- SiO2(101) surface (α-cristobalite) bearing 4.9 OH/nm² as single silanols, reaction O-AlMe2* + O → O-AlMe(CH2)* + OH (hydrogen abstraction by a radical; following O-H* + AlMe3 → O-AlMe2* + CH4; the grafted Al is bonded to one O and one OH of the surface), 1.63 nm² cell: RPBE//r²SCAN+rVV10 (remark: not checked against measurements) energy of adsorption before reaction, with negative values for bound states -0.41 eV, reaction energy from separated reactants to separated products -0.29 eV
- Pt(111) with a terrace Cl coverage of 3.7 nm⁻², etch step *PtCl2 + *Cl → PtCl3(g) (the Pt is an adatom, and takes Cl from the terrace), 1.07 nm² cell: rev-vdW-DF2//r²SCAN+rVV10 (remark: not checked against measurements; its electronic state is in doubt) E_a 0.43 eV, reverse barrier height referenced to the adsorbed products 0.57 eV
- clean Si0.25Ge0.75(001)-2×1, band of the Si-H stretch of SiH bonded to two Cl and Si (one mode per cell) at the reacting site after the step SiH2Cl2(g) → SiHCl2* + H* (at the two atoms of one dimer (bare Si and bare Si)), 2.5 nm² cell: rev-vdW-DF2 (remark: not checked against measurements; the product may have lower forms) IR intensity per cell from the dynamic dipole normal to the surface 0.8 km/mol
- Si(100)-(2×1), with one H on each dimer atom, band of the antisymmetric Mo-O stretch of O bonded to Mo (one mode per cell) at the reacting site after the step Si-H* + MoO2Cl2 → Si-MoO2Cl* + HCl, 1.2 nm² cell: r²SCAN+rVV10 (remark: the product may have lower forms) average length of the bonds undergoing the stretching vibration 1.690 angstrom, longitudinal Cartesian force constant between the bonded atoms 48.0 eV/Å²